Computed values

| Crystal | Symmetry | Case | Functional | Result |
|---|---|---|---|---|
| TiAuAl | I4mm | (110) surface, 6.2 Å film | DFT-HSE06 | D(E) averaged from about 0.2 eV below to about 0.2 eV above EF 0.533 states/eV per atom |
| Ti5Zn2Al | I4/mmm, no. 139 | - | BEEF-vdW | D(E) averaged from about 0.2 eV below to about 0.2 eV above EF 1.064 states/eV per atom |
| Hf2Ni3CuAl2(11-20) surface | P3m1, no. 156 | 4.1 Å slab | DFT-HSE06 | D(E) averaged from about 0.2 eV below to about 0.2 eV above EF 0.541 states/eV per atom |
| HfVGe | P4/nmm, no. 129 | - | r2SCAN+SOC | D(E) averaged from about 0.2 eV below to about 0.2 eV above EF 0.397 states/eV per atom |
| Ta3MnRu2(110) surface | P4/mmm, no. 123 | 4.3 Å slab | DFT-PBEsol | D(E) averaged from about 0.2 eV below to about 0.2 eV above EF 0.753 states/eV per atom |
| Fe7Co2 | P-3m1 | - | DFT-r2SCAN | D(E) averaged from about 0.2 eV below to about 0.2 eV above EF 0.392 states/eV per atom; spin polarization ratio near the Fermi energy -36.67 %; largest single-site spin moment (m_max) 2.880 μB |
| Ti2Rh3Cu | - | slab cut parallel to the (10-10) plane, approximately 7 Å thick, {211} in cubic notation, with silver replacing the outermost copper | DFT-HSE06 | D(E) averaged from about 0.2 eV below to about 0.2 eV above EF 0.544 states/eV per atom |
| Ca2Pt2GaSn3 | Cm | (010) surface, 6.6 Å film | DFT-HSE06 | D(E) averaged from about 0.2 eV below to about 0.2 eV above EF 0.395 states/eV per atom |